DFT results

Calculations on Ag2B2S3Se (P1) (P1 order with 40% unlike pairs) with DFT-r2SCAN (remark: doubtful: a label or description may not fit the structure that was computed) yield an energy per atom referenced to the C2-ordered phase with 46% unlike pairs of 3.441 meV atom⁻¹.